Relaxed structures from a DFT study of OH adsorbed on Mo(321) precovered with 1.2 C6H6 per nm²

They can include metastable forms and reference structures, such as a clean host or a free molecule. Learned potentials proposed many of the starting structures, and made any amorphous part.

A slab (C12H13Mo99O), relaxed in rev-vdW-DF2 with the first 45 atoms held:
125
Lattice="13.6343 0 0 -5.9991 12.2436 0 0 0 25" pbc="T T F"
Mo 0 0 6
Mo 2.363 1.36 6
Mo 4.727 2.721 6
Mo 7.09 4.081 6
Mo 9.453 5.442 6
Mo -1.818 6.802 6
Mo 0.545 8.162 6
Mo 2.909 9.523 6
Mo 5.272 10.883 6
Mo 9.271 0.291 6.841
Mo 11.635 1.652 6.841
Mo 0.364 3.012 6.841
Mo 2.727 4.373 6.841
Mo 5.09 5.733 6.841
Mo 7.453 7.093 6.841
Mo -3.818 8.454 6.841
Mo -1.454 9.814 6.841
Mo 0.909 11.175 6.841
Mo 4.908 0.583 7.683
Mo 7.272 1.943 7.683
Mo 9.635 3.304 7.683
Mo -1.636 4.664 7.683
Mo 0.727 6.025 7.683
Mo 3.09 7.385 7.683
Mo 5.454 8.745 7.683
Mo 7.817 10.106 7.683
Mo -3.454 11.466 7.683
Mo 0.545 0.875 8.525
Mo 2.909 2.235 8.525
Mo 5.272 3.595 8.525
Mo 7.635 4.956 8.525
Mo 9.998 6.316 8.525
Mo -1.272 7.677 8.525
Mo 1.091 9.037 8.525
Mo 3.454 10.397 8.525
Mo 5.817 11.758 8.525
Mo 9.817 1.166 9.366
Mo 12.18 2.526 9.366
Mo 0.909 3.887 9.366
Mo 3.272 5.247 9.366
Mo 5.636 6.608 9.366
Mo 7.999 7.968 9.366
Mo -3.272 9.328 9.366
Mo -0.909 10.689 9.366
Mo 1.454 12.049 9.366
Mo 3.092 0.113 10.212
Mo 5.464 1.466 10.22
Mo 7.824 2.833 10.211
Mo 10.181 4.199 10.213
Mo -1.09 5.561 10.219
Mo 1.274 6.922 10.222
Mo 3.64 8.275 10.223
Mo 5.999 9.643 10.208
Mo -5.281 11 10.212
Mo 5.849 4.485 11.04
Mo 8.206 5.854 11.043
Mo 1.653 9.935 11.046
Mo 4.02 11.297 11.044
Mo 12.376 0.421 11.085
Mo 1.118 1.78 11.062
Mo 3.486 3.138 11.07
Mo -3.082 7.213 11.088
Mo -0.702 8.585 11.072
Mo 8.017 0.68 11.865
Mo 10.383 2.075 11.926
Mo -0.88 3.441 11.905
Mo 1.471 4.801 11.9
Mo 3.826 6.124 11.877
Mo 6.197 7.481 11.867
Mo 8.549 8.864 11.93
Mo -2.742 10.219 11.851
Mo -0.373 11.572 11.911
Mo 8.389 3.702 12.744
Mo 4.194 9.128 12.723
Mo 3.66 0.951 12.764
Mo 6.02 2.331 12.765
Mo 10.734 5.081 12.801
Mo -0.534 6.434 12.779
Mo 1.853 7.796 12.764
Mo 6.539 10.531 12.78
Mo -4.678 11.845 12.793
Mo 12.93 1.256 13.469
Mo 1.616 2.588 13.481
Mo 3.954 3.958 13.458
Mo 6.371 5.412 13.544
Mo -2.549 8.101 13.467
Mo -0.239 9.447 13.456
Mo 2.164 10.874 13.542
Mo 8.706 6.651 13.623
Mo 4.518 12.097 13.648
Mo 10.992 2.881 14.248
Mo -0.34 4.247 14.231
Mo 2.03 5.618 14.229
Mo 6.646 8.492 14.243
Mo 8.503 1.653 14.259
Mo 4.382 6.89 14.289
Mo -4.484 9.688 14.257
Mo -2.183 11.078 14.342
Mo 6.211 0.193 14.356
C 7.553 5.732 15.658
C 3.396 11.039 15.66
C 6.102 6.01 15.848
H 3.648 9.988 15.825
H 7.865 4.71 15.887
C 8.553 6.761 15.865
C 1.988 11.409 15.895
O -1.203 12.004 15.93
C 4.474 11.994 15.855
C 10.116 1.153 16.056
C 8.105 8.139 16.104
H 4.309 0.547 16.244
H 9.533 6.46 16.248
C 5.729 7.401 16.21
H 5.446 11.639 16.204
C 7.701 0.57 16.261
C 8.782 1.509 16.446
H 10.934 1.825 16.394
H 5.569 5.21 16.375
H 1.385 10.639 16.387
C 6.74 8.393 16.467
H 8.868 8.846 16.494
H 4.766 7.553 16.726
H 6.802 0.769 16.851
H 6.465 9.338 16.942
H 8.6 2.453 16.966

A slab (C12H13Mo99O), relaxed in rev-vdW-DF2 with the first 45 atoms held:
125
Lattice="13.6343 0 0 -5.9991 12.2436 0 0 0 25" pbc="T T F"
Mo 0 0 6
Mo 2.363 1.36 6
Mo 4.727 2.721 6
Mo 7.09 4.081 6
Mo 9.453 5.442 6
Mo -1.818 6.802 6
Mo 0.545 8.162 6
Mo 2.909 9.523 6
Mo 5.272 10.883 6
Mo 9.271 0.291 6.841
Mo 11.635 1.652 6.841
Mo 0.364 3.012 6.841
Mo 2.727 4.373 6.841
Mo 5.09 5.733 6.841
Mo 7.453 7.093 6.841
Mo -3.818 8.454 6.841
Mo -1.454 9.814 6.841
Mo 0.909 11.175 6.841
Mo 4.908 0.583 7.683
Mo 7.272 1.943 7.683
Mo 9.635 3.304 7.683
Mo -1.636 4.664 7.683
Mo 0.727 6.025 7.683
Mo 3.09 7.385 7.683
Mo 5.454 8.745 7.683
Mo 7.817 10.106 7.683
Mo -3.454 11.466 7.683
Mo 0.545 0.875 8.525
Mo 2.909 2.235 8.525
Mo 5.272 3.595 8.525
Mo 7.635 4.956 8.525
Mo 9.998 6.316 8.525
Mo -1.272 7.677 8.525
Mo 1.091 9.037 8.525
Mo 3.454 10.397 8.525
Mo 5.817 11.758 8.525
Mo 9.817 1.166 9.366
Mo 12.18 2.526 9.366
Mo 0.909 3.887 9.366
Mo 3.272 5.247 9.366
Mo 5.636 6.608 9.366
Mo 7.999 7.968 9.366
Mo -3.272 9.328 9.366
Mo -0.909 10.689 9.366
Mo 1.454 12.049 9.366
Mo 3.09 0.113 10.212
Mo 5.465 1.469 10.216
Mo 7.827 2.837 10.211
Mo 10.186 4.197 10.223
Mo -1.087 5.562 10.217
Mo 1.27 6.922 10.221
Mo 3.636 8.277 10.223
Mo 5.993 9.64 10.216
Mo -5.28 10.997 10.209
Mo 1.653 9.936 11.046
Mo 4.013 11.293 11.043
Mo 12.374 0.411 11.087
Mo 1.121 1.778 11.059
Mo 3.486 3.14 11.068
Mo 5.857 4.495 11.074
Mo 8.216 5.862 11.065
Mo -3.078 7.216 11.084
Mo -0.714 8.588 11.076
Mo 8.018 0.684 11.875
Mo 10.379 2.063 11.923
Mo -0.877 3.433 11.901
Mo 1.48 4.798 11.9
Mo 3.83 6.149 11.895
Mo 6.202 7.487 11.886
Mo 8.54 8.87 11.87
Mo -2.756 10.223 11.86
Mo -0.372 11.57 11.9
Mo 4.203 9.135 12.738
Mo 3.664 0.948 12.769
Mo 6.024 2.303 12.78
Mo 8.38 3.715 12.771
Mo 10.757 5.049 12.757
Mo -0.538 6.434 12.777
Mo 1.83 7.809 12.762
Mo 6.542 10.517 12.767
Mo -4.699 11.853 12.787
Mo -0.236 9.471 13.449
Mo 12.923 1.257 13.472
Mo 1.624 2.585 13.48
Mo 3.953 3.935 13.482
Mo 6.306 5.305 13.455
Mo -2.548 8.107 13.529
Mo 2.167 10.874 13.54
Mo 8.721 6.715 13.592
Mo 4.518 12.077 13.649
Mo 10.99 2.876 14.241
Mo -0.329 4.24 14.229
Mo 2.003 5.606 14.217
Mo 4.359 6.954 14.214
Mo 8.514 1.664 14.272
Mo 6.658 8.325 14.257
Mo -4.554 9.735 14.288
Mo -2.178 11.119 14.328
Mo 6.21 0.19 14.371
C -3.272 7.08 15.634
H -2.361 6.476 15.684
C 3.389 11.017 15.657
C 9.113 6.375 15.795
H 3.632 9.965 15.825
C 1.984 11.4 15.894
O -1.219 12.028 15.945
C 4.476 11.961 15.857
H 9.123 5.305 16.007
C 7.916 7.13 15.991
C -3.185 8.48 16.014
C 10.131 1.119 16.073
H 4.31 0.598 16.217
C 7.973 8.583 16.224
H 5.445 11.592 16.203
C 7.708 0.563 16.263
H -2.215 8.859 16.345
H 10.955 1.784 16.405
H 7.043 6.579 16.353
C -4.357 9.202 16.422
H 1.376 10.632 16.383
C 8.801 1.489 16.455
H 7.144 9.032 16.789
H 6.815 0.767 16.861
H 8.626 2.433 16.977
H -4.26 10.067 17.081

A slab (C12H13Mo99O), relaxed in rev-vdW-DF2 with the first 45 atoms held:
125
Lattice="13.6343 0 0 -5.9991 12.2436 0 0 0 25" pbc="T T F"
Mo 0 0 6
Mo 2.363 1.36 6
Mo 4.727 2.721 6
Mo 7.09 4.081 6
Mo 9.453 5.442 6
Mo -1.818 6.802 6
Mo 0.545 8.162 6
Mo 2.909 9.523 6
Mo 5.272 10.883 6
Mo 9.271 0.291 6.841
Mo 11.635 1.652 6.841
Mo 0.364 3.012 6.841
Mo 2.727 4.373 6.841
Mo 5.09 5.733 6.841
Mo 7.453 7.093 6.841
Mo -3.818 8.454 6.841
Mo -1.454 9.814 6.841
Mo 0.909 11.175 6.841
Mo 4.908 0.583 7.683
Mo 7.272 1.943 7.683
Mo 9.635 3.304 7.683
Mo -1.636 4.664 7.683
Mo 0.727 6.025 7.683
Mo 3.09 7.385 7.683
Mo 5.454 8.745 7.683
Mo 7.817 10.106 7.683
Mo -3.454 11.466 7.683
Mo 0.545 0.875 8.525
Mo 2.909 2.235 8.525
Mo 5.272 3.595 8.525
Mo 7.635 4.956 8.525
Mo 9.998 6.316 8.525
Mo -1.272 7.677 8.525
Mo 1.091 9.037 8.525
Mo 3.454 10.397 8.525
Mo 5.817 11.758 8.525
Mo 9.817 1.166 9.366
Mo 12.18 2.526 9.366
Mo 0.909 3.887 9.366
Mo 3.272 5.247 9.366
Mo 5.636 6.608 9.366
Mo 7.999 7.968 9.366
Mo -3.272 9.328 9.366
Mo -0.909 10.689 9.366
Mo 1.454 12.049 9.366
Mo 3.088 0.116 10.227
Mo 5.453 1.474 10.217
Mo 7.811 2.842 10.202
Mo 10.183 4.194 10.213
Mo -1.08 5.547 10.212
Mo 1.281 6.914 10.207
Mo 3.642 8.272 10.224
Mo 6 9.646 10.222
Mo -5.275 11.002 10.224
Mo 1.109 1.771 11.05
Mo 3.469 3.128 11.044
Mo 1.666 9.931 11.035
Mo 4.018 11.289 11.049
Mo 12.366 0.421 11.101
Mo 5.832 4.492 11.084
Mo 8.21 5.862 11.061
Mo -3.056 7.223 11.068
Mo -0.689 8.575 11.071
Mo 8.01 0.688 11.87
Mo 10.336 2.05 11.873
Mo -0.915 3.408 11.904
Mo 1.476 4.766 11.874
Mo 3.835 6.145 11.923
Mo 6.215 7.518 11.901
Mo 8.57 8.881 11.905
Mo -2.711 10.23 11.899
Mo -0.361 11.567 11.873
Mo 3.671 0.964 12.748
Mo 6.008 2.329 12.77
Mo 8.392 3.701 12.778
Mo 10.757 5.032 12.765
Mo -0.519 6.385 12.778
Mo 1.843 7.81 12.766
Mo 4.216 9.137 12.762
Mo 6.54 10.523 12.789
Mo -4.712 11.889 12.768
Mo 12.869 1.31 13.453
Mo 1.622 2.714 13.543
Mo 6.384 5.333 13.473
Mo 8.716 6.669 13.479
Mo -2.589 8.015 13.483
Mo -0.23 9.398 13.459
Mo 2.173 10.854 13.503
Mo 3.978 3.917 13.631
Mo 4.509 12.132 13.646
Mo 4.453 6.951 14.241
Mo 6.757 8.325 14.23
Mo -4.537 9.68 14.218
Mo -2.156 11.028 14.221
Mo 6.196 0.098 14.296
Mo 8.525 1.656 14.283
Mo 10.919 2.926 14.33
Mo 1.964 5.75 14.27
Mo -0.326 4.287 14.373
C 3.307 10.963 15.631
C 2.867 2.868 15.65
H 3.116 1.818 15.821
C 3.95 3.819 15.842
H 3.579 9.916 15.79
C 1.879 11.293 15.822
C 1.463 3.247 15.896
O -1.752 3.914 15.931
C 4.35 11.936 15.887
C 3.599 5.218 16.062
C 7.545 0.453 16.186
C 9.962 1.05 16.226
H 4.922 3.453 16.185
H -2.234 4.733 16.162
H 5.333 11.576 16.205
C 1.183 4.649 16.269
H 1.302 10.5 16.308
H 0.858 2.475 16.383
H 4.422 5.887 16.39
C 8.606 1.383 16.503
C 2.271 5.582 16.453
H 10.741 1.715 16.62
H 6.594 0.627 16.721
H 0.289 4.848 16.868
H 8.373 2.32 17.016
H 2.093 6.53 16.965

A slab (C12H13Mo99O), relaxed in rev-vdW-DF2 with the first 45 atoms held:
125
Lattice="13.6343 0 0 -5.9991 12.2436 0 0 0 25" pbc="T T F"
Mo 0 0 6
Mo 2.363 1.36 6
Mo 4.727 2.721 6
Mo 7.09 4.081 6
Mo 9.453 5.442 6
Mo -1.818 6.802 6
Mo 0.545 8.162 6
Mo 2.909 9.523 6
Mo 5.272 10.883 6
Mo 9.271 0.291 6.841
Mo 11.635 1.652 6.841
Mo 0.364 3.012 6.841
Mo 2.727 4.373 6.841
Mo 5.09 5.733 6.841
Mo 7.453 7.093 6.841
Mo -3.818 8.454 6.841
Mo -1.454 9.814 6.841
Mo 0.909 11.175 6.841
Mo 4.908 0.583 7.683
Mo 7.272 1.943 7.683
Mo 9.635 3.304 7.683
Mo -1.636 4.664 7.683
Mo 0.727 6.025 7.683
Mo 3.09 7.385 7.683
Mo 5.454 8.745 7.683
Mo 7.817 10.106 7.683
Mo -3.454 11.466 7.683
Mo 0.545 0.875 8.525
Mo 2.909 2.235 8.525
Mo 5.272 3.595 8.525
Mo 7.635 4.956 8.525
Mo 9.998 6.316 8.525
Mo -1.272 7.677 8.525
Mo 1.091 9.037 8.525
Mo 3.454 10.397 8.525
Mo 5.817 11.758 8.525
Mo 9.817 1.166 9.366
Mo 12.18 2.526 9.366
Mo 0.909 3.887 9.366
Mo 3.272 5.247 9.366
Mo 5.636 6.608 9.366
Mo 7.999 7.968 9.366
Mo -3.272 9.328 9.366
Mo -0.909 10.689 9.366
Mo 1.454 12.049 9.366
Mo 3.092 0.116 10.214
Mo 5.457 1.474 10.219
Mo 7.817 2.838 10.217
Mo 10.182 4.194 10.213
Mo -1.088 5.557 10.219
Mo 1.276 6.918 10.217
Mo 3.638 8.279 10.219
Mo 6.005 9.639 10.214
Mo -5.274 11.002 10.216
Mo 12.376 0.427 11.073
Mo 1.112 1.784 11.065
Mo 3.487 3.135 11.072
Mo 5.85 4.497 11.065
Mo 8.198 5.863 11.081
Mo -3.071 7.226 11.069
Mo -0.7 8.579 11.068
Mo 1.664 9.939 11.058
Mo 4.014 11.295 11.087
Mo 7.997 0.699 11.871
Mo 10.346 2.054 11.869
Mo -0.902 3.427 11.913
Mo 1.468 4.792 11.894
Mo 3.84 6.125 11.88
Mo 6.187 7.508 11.868
Mo 8.55 8.889 11.917
Mo -2.712 10.236 11.894
Mo -0.345 11.568 11.886
Mo 8.386 3.678 12.748
Mo 4.2 9.141 12.728
Mo 3.662 0.972 12.765
Mo 6.024 2.35 12.755
Mo 10.729 5.038 12.761
Mo -0.527 6.401 12.791
Mo 1.84 7.777 12.758
Mo 6.541 10.515 12.792
Mo -4.703 11.868 12.774
Mo -0.227 9.388 13.448
Mo 12.862 1.284 13.46
Mo 1.594 2.608 13.476
Mo 3.945 3.947 13.454
Mo 8.736 6.718 13.532
Mo -2.572 8.058 13.474
Mo 4.544 12.188 13.54
Mo 6.36 5.351 13.604
Mo 2.17 10.778 13.601
Mo 2.009 5.609 14.236
Mo 4.314 6.963 14.248
Mo -4.513 9.739 14.225
Mo -2.178 11.058 14.24
Mo 6.116 0.173 14.26
Mo 8.565 1.573 14.285
Mo 10.911 2.964 14.321
Mo -0.321 4.269 14.288
Mo 6.709 8.366 14.283
C 7.993 5.735 15.632
C 3.804 11.163 15.645
H 8.901 5.125 15.683
H 4.718 10.56 15.68
C 6.744 5.032 15.81
C 2.554 10.459 15.807
O -1.648 3.881 15.901
C 9.896 0.317 16.026
H 6.751 3.965 16.034
C 5.553 5.796 16.011
C 8.09 7.138 16.001
H 2.557 9.389 16.022
C 1.361 11.217 16.009
C 7.421 0.426 16.232
C 5.616 7.25 16.234
H -2.033 4.694 16.279
H 9.065 7.516 16.321
H 10.869 0.692 16.358
C 8.726 1.044 16.427
H 4.678 5.254 16.383
C 6.923 7.866 16.417
H 0.488 10.67 16.375
H 6.59 0.882 16.788
H 4.792 7.704 16.8
H 8.825 1.905 17.092
H 7.029 8.733 17.072
